First-principles data

compound  theory  remark  result
As₂₉Ge₄₀Te₃₁ glass  r²SCAN with HSE06's shift  a learned potential made the glass; this method failed a lab check: Tauc gap, between like materials  calculated E_g (Tauc) 0.425 eV
As₁₈Ge₂₃Se₄₁Te₁₈ glass  r²SCAN with HSE06's shift  a learned potential made the glass  index of refraction at 1550 nm 3.026
amorphous Si77Y18Al5 oxynitride with 37% N  HSE06  a learned potential made the glass  calculated gap with tail states 4.44 eV
Zr₀.₅₉Y₀.₂₁Ti₀.₂O₁.₈₉₅ glass  r²SCAN with HSE06's shift  a learned potential made the glass  calculated E_g (Tauc) 4.45 eV; index of refraction at 633 nm 2.189
Sn₀.₅₄Zn₀.₂₆Mg₀.₂O₁.₅₄ glass  r²SCAN+rVV10  a learned potential made the glass  density ρ 5.811 g/cm^3; E 112 GPa; avg. CN of cations 5.24; average bond length 2.040 angstrom; energy of formation -1.90 eV/atom
Ge₄₄In₁₈Te₃₈ glass  r²SCAN with HSE06's shift  a learned potential made the glass  index of refraction at 1550 nm 4.885
Ni₂₂Zr₇₈ glass  r2SCAN  a learned potential made the glass  density ρ 6.887 g/cm^3; mean number of nearest neighbours 12.4; average bond length 3.069 angstrom; energy of formation -0.0878 eV/atom
amorphous Hf56Ti31Si13 oxide  r²SCAN with HSE06's shift  a learned potential made the glass  calculated E_g (Tauc) 4.39 eV; index of refraction at 633 nm 2.093